Ba2C6F5Sr [P-6m2] was studied in r2SCAN, where its signed distance to the hull of all other phases (positive above) equals 37 meV/atom and its density of states at the Fermi level equals 0.12 per eV per atom.